DFT results

HSE06-D3(BJ)//r²SCAN+rVV10 gives the ligand transfer O* + WOF4 → O-WOF3* + F*, which hands F to a top Si atom (originally bonded to 4 O) on a-SiO₂ with 1.4 free OH/nm² (1.45 nm^2 surface supercell) (remark: not checked against measurements; one patch of a glass that a learned potential made; the site is in a strained three-membered ring; the surface is metastable, as it has a lower form) an adsorption energy before reaction (negative if bound) of -1.01 eV, a reaction energy (from the separated reactants to the product) of -2.17 eV and a reaction energy (from the separated reactants to the product, at the best site found) of -2.29 eV.
r²SCAN ΔSCF on r²SCAN+rVV10 geometries predicts that an O atom (in C7H12NOZr; bonded to H and Zr; accepting an H bond from O) of the adsorbed product of the step O-Zr(C5H5)(NMe2)2* + H2O → O-Zr(C5H5)(NMe2)(OH)* + HNMe2 (earlier: ZrCp(NMe2)3 binds at O-H and loses NMe2 as HNMe2) on OH-terminated amorphous Ta₂O₅ (4.7 OH nm⁻²) (0.79 nm⁻² coverage) (remark: its lab check passed, but had no case like this; one small patch, and a learned potential made the glass; the surface is metastable, as it has a lower form; the product may have lower forms) has a core-level O 1s binding energy (from the vacuum level of the adsorbate-free surface, calibrated to one measured line) of 536.50 eV, a core-level O 1s binding-energy shift (relative to the substrate's own line) of 1.27 eV, an initial-state part of the O 1s shift (relative to the substrate's own line) of -0.07 eV and a final-state (screening) part of the O 1s shift (relative to the substrate's own line) of 1.34 eV.